Computed values

We ran LAK on r2SCAN geometries on an O atom (bonded to 1 In, 1 Ga and 2 Zn; 2.81 Å from the defect) at an O vacancy (charge +2; the missing O was bonded to 3 In and 1 Zn; nearest metals In at 2.2 Å, Zn at 2.3 Å, In at 2.4 Å, In at 2.6 Å and Ga at 3.1 Å) in amorphous InGaZnO$_4$ (a-InGaZnO$_4$) (remark: such values missed their lab check; a learned potential made the glass) and found that its electric quadrupole coupling constant C_Q of the O-17 nucleus is -2.73 MHz.
We ran DFT (r2SCAN) on an O atom (bonded to 4 Zn; 3.03 Å from the defect) at an O vacancy (charge 0; the missing O was bonded to 2 Ga and 1 Zn; nearest metals Ga at 1.4 Å, Ga at 1.6 Å, Zn at 1.7 Å, Zn at 3.3 Å and Zn at 3.4 Å) in amorphous Ga-Zn mixed oxide with a molar Ga-to-Zn ratio of 1:5 (remark: such values missed their lab check; a learned potential made the glass) and found that its electric quadrupole coupling constant C_Q of the O-17 nucleus is 2.11 MHz and its electric field gradient asymmetry parameter is 0.83.
When an O atom (bonded to 2 In and 1 Ga at 1.78 to 2.18 Å) in amorphous In-Ga mixed oxide with a molar In-to-Ga ratio of 3:1 (sample 2, generated by quenching, no defect introduced) is calculated with DFT (r2SCAN) (remark: such values missed their lab check; a learned potential made the glass), the electric quadrupole coupling constant C_Q of the O-17 nucleus is 4.65 MHz and the electric field gradient asymmetry parameter is 0.56.
When an O atom (bonded to 1 In, 1 Ga and 2 Zn; 3.50 Å from the defect) at an O vacancy (charge +2; the missing O was bonded to 2 In and 2 Zn; nearest metals In at 2.2 Å, Zn at 2.2 Å, Zn at 2.2 Å, In at 2.3 Å and Zn at 3.6 Å) in In-Ga-Zn oxide (amorphous, 5:1:6 metal atomic ratio) is calculated with LAK on r2SCAN geometries (remark: such values missed their lab check; a learned potential made the glass; includes a lasting rearrangement of the glass), the electric quadrupole coupling constant C_Q of the O-17 nucleus is -1.62 MHz.
We ran HSE06 on r2SCAN geometries on an O atom (bonded to 3 Ga at 1.84 to 1.94 Å) (the highest in coupling of 3 such) in amorphous Ga-Zn mixed oxide with a molar Ga-to-Zn ratio of 5:1 (sample 1, generated by quenching, no defect introduced) (remark: such values missed their lab check; a learned potential made the glass) and found that its electric quadrupole coupling constant C_Q of the O-17 nucleus is 6.89 MHz.
We ran DFT (r2SCAN) on an O atom (bonded to 3 In and 1 Ga at 1.89 to 2.37 Å) in In-Ga-Zn oxide (amorphous, 1:2:1 metal atomic ratio) (sample 1, generated by quenching, no defect introduced) (remark: such values missed their lab check; a learned potential made the glass) and found that its electric quadrupole coupling constant C_Q of the O-17 nucleus is 4.71 MHz and its electric field gradient asymmetry parameter is 0.66.
When an O atom (bonded to 2 In and 2 Ga at 1.83 to 2.38 Å) in In-Ga-Zn oxide (amorphous, 3:1:1 metal atomic ratio) (sample 1, generated by quenching, no defect introduced) is calculated with LAK on r2SCAN geometries (remark: such values missed their lab check; a learned potential made the glass), the electric quadrupole coupling constant C_Q of the O-17 nucleus is 1.87 MHz.
We ran DFT (r2SCAN) on an O atom (bonded to 1 In, 1 Ga and 1 Zn; 2.84 Å from the defect) at an O vacancy holding two H (charge +2; as one H on metal and a hydroxyl; the missing O was bonded to 1 Ga and 3 Zn; nearest metals Ga at 1.8 Å, Zn at 2.1 Å, Zn at 2.3 Å, Zn at 2.8 Å and Zn at 3.3 Å) in In-Ga-Zn oxide (amorphous, 1:3:6 metal atomic ratio) (remark: such values missed their lab check; a learned potential made the glass; the structure isn't a minimum in HSE06) and found that its electric quadrupole coupling constant C_Q of the O-17 nucleus is 5.43 MHz and its electric field gradient asymmetry parameter is 0.65.
When an O atom (bonded to 3 In and 1 Ga; 3.96 Å from the defect) at interstitial H (charge -1; as H on metal; nearest metals Ga at 1.6 Å, In at 2.1 Å, Ga at 2.9 Å, Ga at 3.3 Å and Ga at 3.7 Å) in In-Ga-Zn oxide (amorphous, 2:1:1 metal atomic ratio) is calculated with HSE06 on r2SCAN geometries (remark: such values missed their lab check; a learned potential made the glass; usually not the lowest form at this charge; includes a lasting rearrangement of the glass; the sign means little, as η is near 1), the electric quadrupole coupling constant C_Q of the O-17 nucleus is -1.90 MHz.
We ran DFT (r2SCAN) on an O atom (bonded to 2 In and 2 Ga at 1.90 to 2.33 Å) in In-Ga-Zn oxide (amorphous, 4:1:1 metal atomic ratio) (sample 4, generated by quenching, no defect introduced) (remark: such values missed their lab check; a learned potential made the glass) and found that its electric quadrupole coupling constant C_Q of the O-17 nucleus is -2.36 MHz and its electric field gradient asymmetry parameter is 0.68.
When an O atom (bonded to 2 In, 1 Ga and 1 Zn; 3.84 Å from the defect) at interstitial H (charge +1; as a hydroxyl; nearest metals Zn at 2.5 Å, Zn at 2.6 Å, In at 2.8 Å, Zn at 2.9 Å and Zn at 3.0 Å) in In-Ga-Zn oxide (amorphous, 2:1:2 metal atomic ratio) is calculated with LAK on r2SCAN geometries (remark: such values missed their lab check; a learned potential made the glass), the electric quadrupole coupling constant C_Q of the O-17 nucleus is -1.95 MHz.
We ran HSE06 on r2SCAN geometries on an O atom (bonded to 4 Ga; 3.01 Å from the defect) at interstitial H (charge -1; as H on metal; nearest metals Ga at 1.5 Å, Ga at 2.7 Å, Ga at 2.9 Å, Ga at 3.1 Å and Ga at 3.4 Å) in amorphous Ga2O3 (remark: such values missed their lab check; a learned potential made the glass; usually not the lowest form at this charge) and found that its electric quadrupole coupling constant C_Q of the O-17 nucleus is -2.05 MHz.
When an O atom (bonded to 3 In and 1 Ga; 3.60 Å from the defect) at interstitial H (charge -1; as a hydroxyl; nearest metals Ga at 2.4 Å, In at 2.5 Å, Ga at 2.6 Å, In at 2.6 Å and In at 2.7 Å) in amorphous In-Ga mixed oxide with a molar In-to-Ga ratio of 2:1 is calculated with DFT (r2SCAN) (remark: such values missed their lab check; a learned potential made the glass; metals trap two of the electrons, and in HSE06 such forms are almost never as stable as charge +1), the electric quadrupole coupling constant C_Q of the O-17 nucleus is 1.60 MHz and the electric field gradient asymmetry parameter is 0.46.
We ran HSE06 on r2SCAN geometries on an O atom (bonded to 3 In and 1 Zn; 2.52 Å from the defect) at an O vacancy holding one H (charge +1; as H on metal; the missing O was bonded to 1 In and 2 Zn; nearest metals Zn at 2.0 Å, Zn at 2.2 Å, In at 2.5 Å, Zn at 3.0 Å and In at 3.1 Å) in In-Ga-Zn oxide (amorphous, 2:1:3 metal atomic ratio) (remark: such values missed their lab check; a learned potential made the glass; the sign means little, as η is near 1) and found that its electric quadrupole coupling constant C_Q of the O-17 nucleus is -1.90 MHz.
When an O atom (bonded to 1 In and 3 Zn; 2.70 Å from the defect) at an O vacancy holding one H (charge +1; as H on metal; the missing O was bonded to 3 In and 1 Zn; nearest metals Zn at 2.0 Å, In at 2.1 Å, In at 2.2 Å, In at 2.7 Å and Zn at 2.8 Å) in amorphous In-Zn mixed oxide with a molar In-to-Zn ratio of 1:3 is calculated with DFT (r2SCAN) (remark: such values missed their lab check; a learned potential made the glass; the sign means little, as η is near 1), the electric quadrupole coupling constant C_Q of the O-17 nucleus is 2.60 MHz and the electric field gradient asymmetry parameter is 0.96.
When an O atom (bonded to 1 In, 1 Ga and 1 Zn at 1.82 to 2.13 Å) in In-Ga-Zn oxide (amorphous, 3:2:1 metal atomic ratio) (sample 2, generated by quenching, no defect introduced) is calculated with r2SCAN with semicore states (remark: such values missed their lab check; a learned potential made the glass), the electric quadrupole coupling constant C_Q of the O-17 nucleus is 5.22 MHz.
When an O atom (bonded to 3 In at 2.02 to 2.15 Å) in amorphous In-Ga-Zn oxide (In:Ga:Zn = 5:1:3) (defect-free, quenched sample 3) is calculated with DFT (r2SCAN) (remark: such values missed their lab check; a learned potential made the glass), the electric quadrupole coupling constant C_Q of the O-17 nucleus is 4.75 MHz and the electric field gradient asymmetry parameter is 0.54.
When an O atom (bonded to 2 In and 2 Zn at 2.04 to 2.18 Å) in amorphous In-Ga-Zn oxide (In:Ga:Zn = 1:1:4) (defect-free, quenched sample 1) is calculated with LAK on r2SCAN geometries (remark: such values missed their lab check; a learned potential made the glass; the sign means little, as η is near 1), the electric quadrupole coupling constant C_Q of the O-17 nucleus is -2.53 MHz.
When an O atom (bonded to 1 Ga and 3 Zn; 2.72 Å from the defect) at an O vacancy holding one H (charge -1; as H on metal; the missing O was bonded to 2 In and 2 Zn; nearest metals In at 2.1 Å, Zn at 2.2 Å, Zn at 2.3 Å, In at 2.4 Å and In at 2.8 Å) in In-Ga-Zn oxide (amorphous, 4:2:3 metal atomic ratio) is calculated with HSE06 on r2SCAN geometries (remark: such values missed their lab check; a learned potential made the glass; it may ionize in a larger cell; metals trap two of the electrons, and in HSE06 such forms are almost never as stable as charge +1), the electric quadrupole coupling constant C_Q of the O-17 nucleus is -1.80 MHz.
When an O atom (bonded to 1 In and 2 Ga at 1.84 to 2.46 Å) in In-Ga-Zn oxide (amorphous, 1:4:1 metal atomic ratio) (sample 1, generated by quenching, no defect introduced) is calculated with r2SCAN with semicore states (remark: such values missed their lab check; a learned potential made the glass), the electric quadrupole coupling constant C_Q of the O-17 nucleus is -3.49 MHz.
We ran DFT (r2SCAN) on an O atom (bonded to 1 In and 2 Ga; 3.13 Å from the defect) at an O vacancy holding one H (charge +1; as H on metal; the missing O was bonded to 2 In and 1 Ga; nearest metals Ga at 1.7 Å, In at 2.1 Å, In at 2.8 Å, Ga at 3.1 Å and Ga at 3.2 Å) in amorphous In-Ga mixed oxide with a molar In-to-Ga ratio of 1:1 (remark: such values missed their lab check; a learned potential made the glass) and found that its electric quadrupole coupling constant C_Q of the O-17 nucleus is 4.41 MHz and its electric field gradient asymmetry parameter is 0.31.
We ran DFT (r2SCAN) on an O atom (of a hydroxyl; neighbours Zn at 2.00 Å (which has 4 O), In at 2.17 Å (6 O), In at 2.24 Å (6 O); H at 1.020 Å; 1.02 Å from the defect) at interstitial H (charge +1; as a hydroxyl; nearest metals Zn at 2.3 Å, Zn at 2.4 Å, In at 2.4 Å, Zn at 2.4 Å and In at 2.8 Å) in amorphous In-Zn mixed oxide with a molar In-to-Zn ratio of 1:2 (remark: such values missed their lab check; a learned potential made the glass; the sign means little, as η is near 1) and found that its electric quadrupole coupling constant C_Q of the O-17 nucleus is -3.23 MHz and its electric field gradient asymmetry parameter is 0.85.
We ran LAK on r2SCAN geometries on an O atom (bonded to 2 In and 2 Ga at 1.90 to 2.27 Å) in amorphous In-Ga mixed oxide with a molar In-to-Ga ratio of 1:2 (sample 2, generated by quenching, no defect introduced) (remark: such values missed their lab check; a learned potential made the glass) and found that its electric quadrupole coupling constant C_Q of the O-17 nucleus is -2.44 MHz.
We ran LAK on r2SCAN geometries on an O atom (bonded to 1 In, 1 Ga and 2 Zn; to 2 In and 2 Zn without the defect; 3.16 Å from the defect) at an O vacancy holding one H (charge -1; as H on metal; the missing O was bonded to 1 In and 2 Zn; nearest metals Zn at 1.9 Å, Zn at 2.3 Å, Zn at 2.9 Å, In at 2.9 Å and Zn at 3.3 Å) in In-Ga-Zn oxide (amorphous, 1:1:2 metal atomic ratio) (remark: such values missed their lab check; a learned potential made the glass; it may ionize in a larger cell; metals trap two of the electrons, and in HSE06 such forms are almost never as stable as charge +1; includes a lasting rearrangement of the glass) and found that its electric quadrupole coupling constant C_Q of the O-17 nucleus is 2.82 MHz.
When an O atom (bonded to 1 In, 2 Ga and 1 Zn; 3.81 Å from the defect) at interstitial H (charge -1; as H on metal; nearest metals In at 1.8 Å, In at 2.0 Å, Ga at 2.8 Å, In at 3.1 Å and Zn at 3.2 Å) in In-Ga-Zn oxide (amorphous, 2:2:1 metal atomic ratio) is calculated with HSE06 on r2SCAN geometries (remark: such values missed their lab check; a learned potential made the glass; usually not the lowest form at this charge), the electric quadrupole coupling constant C_Q of the O-17 nucleus is 4.01 MHz.
When an O atom (of a hydroxyl; neighbours Ga at 1.90 Å (which has 4 O), In at 2.12 Å (6 O); H at 1.004 Å; 1.0 Å from the defect) at interstitial H (charge -1; as a hydroxyl; nearest metals Ga at 2.5 Å, In at 2.5 Å, Ga at 2.6 Å, Ga at 3.0 Å and Ga at 3.0 Å) in In-Ga-Zn oxide (amorphous, 2:3:1 metal atomic ratio) is calculated with DFT (r2SCAN) (remark: such values missed their lab check; a learned potential made the glass; it may ionize in a larger cell; metals trap two of the electrons, and in HSE06 such forms are almost never as stable as charge +1), the electric quadrupole coupling constant C_Q of the O-17 nucleus is 5.98 MHz and the electric field gradient asymmetry parameter is 0.60.
When an O atom (bonded to 4 Zn; 3.23 Å from the defect) at interstitial H (charge -1; as H on metal; nearest metals Zn at 1.6 Å, Zn at 1.7 Å, Zn at 2.7 Å, Zn at 2.7 Å and Zn at 2.8 Å) in amorphous In-Zn oxide (In:Zn = 1:5) is calculated with HSE06 on r2SCAN geometries (remark: such values missed their lab check; a learned potential made the glass; usually not the lowest form at this charge; the sign means little, as η is near 1), the electric quadrupole coupling constant C_Q of the O-17 nucleus is 2.23 MHz.
When an O atom (bonded to 3 In; to 3 In and 1 Zn without the defect; 3.63 Å from the defect) at an O vacancy holding one H (charge +1; as H on metal; the missing O was bonded to 4 In; nearest metals In at 2.0 Å, In at 2.2 Å, In at 2.8 Å, In at 3.0 Å and In at 3.6 Å) in amorphous In-Zn mixed oxide with a molar In-to-Zn ratio of 5:1 is calculated with LAK on r2SCAN geometries (remark: such values missed their lab check; a learned potential made the glass), the electric quadrupole coupling constant C_Q of the O-17 nucleus is 3.50 MHz.
We ran r2SCAN with semicore states on an O atom (bonded to 4 In at 2.14 to 2.23 Å) in In-Ga-Zn oxide (amorphous, 10:1:1 metal atomic ratio) (sample 4, generated by quenching, no defect introduced) (remark: such values missed their lab check; a learned potential made the glass) and found that its electric quadrupole coupling constant C_Q of the O-17 nucleus is 1.34 MHz.
When an O atom (bonded to 3 In and 1 Zn; 2.86 Å from the defect) at interstitial H (charge -1; as a hydroxyl; nearest metals Zn at 2.4 Å, Zn at 2.4 Å, In at 2.6 Å, In at 2.7 Å and In at 2.9 Å) in amorphous In-Ga-Zn oxide (In:Ga:Zn = 3:1:2) is calculated with LAK on r2SCAN geometries (remark: such values missed their lab check; a learned potential made the glass; the structure isn't a minimum in HSE06; it may ionize in a larger cell; metals trap two of the electrons, and in HSE06 such forms are almost never as stable as charge +1; includes a lasting rearrangement of the glass), the electric quadrupole coupling constant C_Q of the O-17 nucleus is -1.33 MHz.
When an O atom (bonded to 2 Ga and 1 Zn; 2.28 Å from the defect) at interstitial H (charge +1; as a hydroxyl; nearest metals Ga at 2.4 Å, Ga at 2.4 Å, Ga at 2.9 Å, Ga at 3.1 Å and Ga at 3.7 Å) in amorphous Ga-Zn mixed oxide with a molar Ga-to-Zn ratio of 1:1 is calculated with HSE06 on r2SCAN geometries (remark: such values missed their lab check; a learned potential made the glass), the electric quadrupole coupling constant C_Q of the O-17 nucleus is 4.37 MHz.
We ran LAK on r2SCAN geometries on an O atom (bonded to 4 In; 2.89 Å from the defect) at an O vacancy holding one H (charge +1; as H on metal; the missing O was bonded to 3 In; nearest metals In at 2.2 Å, In at 2.2 Å, In at 2.3 Å, In at 3.8 Å and In at 3.8 Å) in amorphous In$_2$O$_3$ (a-In$_2$O$_3$) (remark: such values missed their lab check; a learned potential made the glass) and found that its electric quadrupole coupling constant C_Q of the O-17 nucleus is 1.56 MHz.